Computed values

GGA-PBE gives MoGa7 in Fm-3m, cubic an electronic density of states near the Fermi level (within about 0.2 eV) of 0.708 states/eV per atom. GGA-PBEsol predicts that MgAgZnSn in F-43m, cubic has an electronic density of states near the Fermi level (within about 0.2 eV) of 0.464 states/eV per atom and an average v_F of 10.36 10⁵ m/s. vdW-DF-C09 gives tantalum phosphide in P-6m2, hexagonal (with the lattice vectors of MoP) an electronic density of states near the Fermi level (within about 0.2 eV) of 0.160 states/eV per atom. LDA predicts that MoSn2Te6 in C2/m has an electronic density of states near the Fermi level (within about 0.2 eV) of 0.628 states/eV per atom. GGA-PBE gives Sn3Si2C in I-4m2, tetragonal an electronic density of states near the Fermi level (within about 0.2 eV) of 0.067 states/eV per atom, an arithmetic mean of the Voigt and Reuss shear moduli of 41.64 GPa, a Young's modulus E in the Hill approximation of 103.2 GPa, an elastic tensor component C11 of 124.0 GPa, an elastic tensor component C12 of 29.30 GPa and an elastic tensor component C13 of 44.69 GPa. RPBE gives ordered In0.5Al0.5 in R-3m, rhombohedral (pressurized to 8 GPa) an electronic density of states near the Fermi level (within about 0.2 eV) of 0.391 states/eV per atom and an average v_F of 14.58 10⁵ m/s. LDA predicts that zirconium ditelluride in P-3m1, trigonal (pressurized to 4 GPa) has an electronic density of states near the Fermi level (within about 0.2 eV) of 0.364 states/eV per atom and an average v_F of 5.932 10⁵ m/s. GGA-PBE gives CaAl2Si2 in P-3m1, trigonal an electronic density of states near the Fermi level (within about 0.2 eV) of 0.131 states/eV per atom. vdW-DF-C09 predicts that Fe2RhCo in P4/mmm, tetragonal (+3.38% shear, axes [100] and [001]) has an electronic density of states near the Fermi level (within about 0.2 eV) of 0.826 states/eV per atom, an average v_F of 2.828 10⁵ m/s, a spin polarization around the Fermi energy of -65.68 %, a maximum local spin moment of 2.894 Bohr magnetons, an elastic strain energy of 5.714 meV/atom and a stress in shear of 4.072 GPa. r²SCAN predicts that a nanosheet of vanadium disulfide (with the lattice vectors of VSe2) (remark: doubtful) has an electronic density of states near the Fermi level (within about 0.2 eV) of 0.391 states/eV per atom. GGA-PBE predicts that Ti4CdSnC2 in P-6m2, hexagonal has an electronic density of states near the Fermi level (within about 0.2 eV) of 0.428 states/eV per atom. LDA predicts that ZrVN2 in P-3m1 (-1.5% biaxial strain in the (0001) plane) has an electronic density of states near the Fermi level (within about 0.2 eV) of 0.659 states/eV per atom and an average v_F of 3.337 10⁵ m/s.